Calculated properties

| Compound | Space group | Method | Formation enthalpy [eV per atom] |
|---|---|---|---|
| TiRuPtAl | F-43m | LDA | -0.86 |